At the HSE level, NaCuBrI (P3m1, No. 156) shows a ΔH<sub>f</sub> of -1.03 eV per atom.

At the HSE level, CoPdPt<sub>6</sub>Si<sub>4</sub> (Pm, No. 6) shows a ΔH<sub>f</sub> of -0.70 eV per atom.

According to PET-OMat-S (machine-learned potential), Ba3PtPd8 (R-3m) has a ΔH<sub>f</sub> of -0.48 eV per atom.

At the HSE level, ScGaNb2O8 (P-1) (2 + 2 superlattice) shows a ΔH<sub>f</sub> of -2.87 eV per atom.

According to HSE, Zr<sub>4</sub>In<sub>2</sub>AlGa (Cmmm, No. 65) (2 + 2 superlattice) (remark: doubtful: it includes the strain energy of another functional's geometry) has a ΔH<sub>f</sub> of -0.45 eV per atom.

At the HSE level, B<sub>2</sub>AsP (Pmc2<sub>1</sub>, No. 26) shows a ΔH<sub>f</sub> of -0.29 eV per atom.

At the GGA-PBEsol level, CaCuAuSn<sub>2</sub> (P2/m, No. 10) (1 + 1 superlattice) shows a ΔH<sub>f</sub> of -0.43 eV per atom.

At the GGA-PBEsol level, Ba<sub>2</sub>MgZnN (P4/mmm, No. 123) shows a ΔH<sub>f</sub> of -0.29 eV per atom.

At the r²SCAN-L level, ordered Cr<sub>4</sub>In<sub>0.5</sub>Ga<sub>0.5</sub> (P4/n, No. 85) (2 + 2 superlattice) shows a ΔH<sub>f</sub> of 0.20 eV per atom.

According to GGA-PBEsol, HfRuSi (P-6m2, No. 187) has a ΔH<sub>f</sub> of -0.72 eV per atom.

At the r²SCAN level, TaTiW<sub>2</sub> (Pmma, No. 51) (4 + 4 superlattice) shows a ΔH<sub>f</sub> of 0.02 eV per atom.

At the r²SCAN-L level, Ni<sub>5</sub>CuSb<sub>2</sub> (R-3m, No. 166) (remark: doubtful: it includes the strain energy of another functional's geometry) shows a ΔH<sub>f</sub> of -0.05 eV per atom.

According to GGA-PBEsol, Nb3Tl (Pm-3n) has a ΔH<sub>f</sub> of 0.14 eV per atom.

Measurements on RuO2 (P42/mnm) find a formation enthalpy of -305 kJ/mol, or -1.054 eV/atom. According to WC, RuO<sub>2</sub> (ruthenium dioxide) (P4<sub>2</sub>/mnm, No. 136) has a ΔH<sub>f</sub> of -1.20 eV per atom.

According to HSE, Co<sub>2</sub>Cu<sub>3</sub>Pd<sub>3</sub> (Pmmn, No. 59) (2 + 2 superlattice) has a ΔH<sub>f</sub> of -0.19 eV per atom.

According to DFT-LDA, Cu3K2RbP2 (R-3m, No. 166) (remark: doubtful: it includes the strain energy of another functional's geometry) has a ΔH<sub>f</sub> of -0.30 eV per atom.

At the r²SCAN level, KSbSTe (P2<sub>1</sub>/m, No. 11) (remark: doubtful: it includes the strain energy of another functional's geometry) shows a ΔH<sub>f</sub> of -0.68 eV per atom.

According to HSE, Ba2Mg4CoPt (C2/m) (2 + 2 superlattice) (remark: doubtful: it includes the strain energy of another functional's geometry) has a ΔH<sub>f</sub> of -0.29 eV per atom.

At the PET-OMat-S (machine-learned potential) level, CoNiPdInSb (Pmm2) (1 + 1 superlattice) shows a ΔH<sub>f</sub> of -0.16 eV per atom.

According to PET-OMat-S (machine-learned potential), TiCoGe (Pnma, No. 62) has a ΔH<sub>f</sub> of -0.62 eV per atom.

In the lab, MgSe (phase not stated) shows a formation enthalpy of -65.2 kcal/mol (298 K). At the MACE-MPA-0+D3(BJ) (machine-learned potential) level, MgSe (P42/mnm) shows a ΔH<sub>f</sub> of -1.22 eV per atom.

At the r²SCAN level, zircon lutetium orthovanadate shows a ΔH<sub>f</sub> of -3.28 eV per atom.

According to AM05, Nb3Si (Pmmn) has a ΔH<sub>f</sub> of -0.26 eV per atom.

According to PET-OMat-S+D3(BJ) (machine-learned potential), trigonal Ga4TeSeS2 (P3m1) ((2+2) SL) has a ΔH<sub>f</sub> of -0.53 eV per atom.